Compound; Case; Method; Remark; Reacting Si-H distance at the transition state [Å]; Reacting Si-W distance at the transition state [Å]; Reacting H-W distance at the transition state [Å]
bare tungsten(110); "reaction SiH2(NEt2)2 → SiH(NEt2)2* + H* (SiH2(NEt2)2 = bis(diethylamino)silane) at a full inhibitor layer of (dimethylamino)trimethylsilane (bound by SiMe3(NMe2) → SiC5H14N* + ½ H2; 2.0 per nm²), slab cell with a surface area of 1.48 nm²"; r2SCAN+rVV10; the inhibitors move aside, over an unknown barrier; 2.11; 2.52; 1.78